First-principles data

HSE predicts that Cs2Bi2PaTe6 (space group C2/m) has a calculated E_gap of 2.3 eV. r²SCAN gives Sr3Mg7Ag2 (space group R-3m) an ε2^inter(3 eV) of 4.9 and an ε2^inter(5 eV) of 2.0. r²SCAN predicts that CaCrO4 (space group Cmcm) has a splitting of the top two valence bands of 0.00 eV. HSE predicts that CoMoO4Cl (space group P4/nmm) has a calculated E_gap of 2.8 eV. r2SCAN+U gives MgV3O7 (space group Pnma) a volume of 12 Å³ per atom. r²SCAN predicts that CaHfNi4Si4 (space group P4/mmm) (remark: metallic, and in good metals electrons carry most of the heat) has a B/G ratio of 2.06, a longitudinal sound velocity of 6.00 km/s, a transverse sound velocity of 3.26 km/s, a mean sound speed of 3.63 km/s, a Debye temperature of 447 K and a minimum lattice contribution to the thermal conductivity of 1.2 W/mK. r2SCAN+rVV10 gives V(SO4)2Cl (space group C2/m) a saturation magnetic polarisation Js of 0.14 T. r2SCAN+U+rVV10 predicts that Na3MnBr6 (space group C2/c) has a Curie temperature (Tc) of 18 K, a mean-field ordering temperature of 27 K, a paramagnetic Curie–Weiss temperature of 27 K, a total magnon bandwidth W_mag of 6.1 meV, a stiffness constant D in the magnon dispersion E = Dq² of 22 meV Å² and a magnetic exchange stiffness (Aex) of 0.13 pJ/m. r2SCAN+rVV10 predicts that rubidium bisulfide (RbSH) (space group R3m) has a valence-band hole effective mass within the ab plane of 2.0 m_0 and a hole eff. mass (c direction) of 1.8 m_0. r²SCAN gives Fe2CoPdN (space group P4/mmm) a principal component of the electric field gradient at the nitrogen site of -0.56 ×10²¹ V/m², an EFG asymmetry parameter η at the N site of 0.00, an abs(CQ) for N of 0.274 MHz and a frequency of the uppermost N NQR line of 0.206 MHz. r²SCAN predicts that Ni2In-type MnPtGa has an average Bader volume per Mn atom of 11.2 Å³, an average Bader volume per Pt atom of 21.7 Å³ and an average Bader volume per Ga atom of 12.3 Å³. r²SCAN predicts that MoRh6Ga (space group P4/mmm) has a ρλ product along the least favorable axis of 16.2 ×10⁻¹⁶ Ω m².